bare GaAs(110), Hf atom (bonded to 4 Cl, and to 2 As and Ga of the surface) of intact adsorbed HfCl4, coverage 0.74 per nm² / HSE06 ΔSCF on r2SCAN+rVV10 geometries (remark: not checked against measurements; less sure, as electrons probably drifted into a level that the hole pulls down; less sure for a transition metal in a compound) / Hf 4f7/2 core-level shift with respect to Hf bound to 4 Cl atoms in gaseous HfCl4: -2.12 eV
gaseous SbF, name: antimony monofluoride / ωB97X-D3(BJ) / distance between Sb and F: 1.923 angstrom
Si-H cleavage by OH⁻(aq) in SiH(SiH3)2-H (cluster model for Si), with 4 extra explicit water molecules and 1 M etchant, via an associative route / LC-ωPBE-D3(BJ)/SMD//B3LYP-D4 (remark: this method missed its lab check; the change with temperature is unreliable) / log10 of the pseudo-first-order Eyring rate constant per bond in s⁻¹ at 80 °C and 1 mol/L etchant: 0.2
an extra Cs atom in hydrogenated amorphous silicon carbonitride (SiCN:H) with 39% H, Fermi level at mid-gap / r2SCAN+rVV10 on r2SCAN geometries (remark: not checked against measurements; the glass is a bond-switching model) / q of the most stable charge state: 1 e
β-silicon nitride, O_N defect, 3-fold Si-coordinated N site, mean distance 1.73 Å, total magnetic moment 0 μB for q = +1 and 1 μB for q = 0 / DD-r2SCAN + one-dimensional multiphonon theory with HSE06 coupling (remark: one charge is never the lowest (negative U); one vibration describes it poorly; such values missed their lab check badly, and real capture can be far faster) / σ_p (direct multiphonon, 300 K, q = 0): 8.3e-24 cm²
ordered Hf0.5Zr0.5O2 (Cmmm), As_O defect, site 4g, first coordination shell of 1 Hf and 2 Zr, d_avg = 2.10 Å / DD-RSH-CAM (remark: an unsure finite-size correction; this method missed its lab check) / (5+/3+) charge transition level above the VBM: 3.49 eV / (5+/3+) charge transition level below the CBM: 2.96 eV
an isolated pair of neutral Ag and Os atoms, lowest electronic state found, spin-unrestricted / scalar-relativistic Hartree-Fock (remark: unlike r2SCAN's) / number of excess majority-spin electrons at a distance of 0.45 Å: 1 / number of excess majority-spin electrons at a distance of 1.6 Å: 5 / number of excess majority-spin electrons at a distance of 1.8 Å: 5 / number of excess majority-spin electrons at a distance of 2 Å: 5 / number of excess majority-spin electrons at a distance of 2.2 Å: 5 / number of excess majority-spin electrons at a distance of 2.4 Å: 5
the gas-phase ion-pair formation e⁻ + Rh(NH2)3 → Rh(NH2)2⁺ + NH2⁻ + e⁻ / ωB97M-V//ωB97X-D3(BJ) (remark: not checked against measurements; a ground state's spin is unsure; spin-contaminated) / minimum energy thermochemically required for the reaction at 0 K: 9.81 eV